Calculated properties

ordered Ge0.1Si0.9 (space group I-4m2, no. 119) by GGA-PBE → lowest optical phonon at the zone centre (negative if imaginary) 93.45 cm⁻¹
Ga2Al2PSb3 (space group Pm) by r²SCAN → lowest optical phonon at the zone centre (negative if imaginary) 47.45 cm⁻¹